With PET-MAD-S 1.6 (machine-learned potential), we obtain for Sc2In2P3F3 (C2) ([010] axis strained uniaxially by +1.5%) an atomic volume of 20.5 Å3/atom.